Compound, Space group, Theory, Remark, S-wave velocity of the polycrystalline material [km/s], θD from elastic constants [K]
tetragonal Ga3Ir4FeLa2, P-4m2, r²SCAN, not the ground state, 1.833, 231.7